Computed values

* trigonal ordered Ga0.5Al0.5N(11-20) slab (No. 156), 7.9 Å film: PBE (remark: doubtful: the cell isn't fully relaxed) CBM depth below vacuum 3.66 eV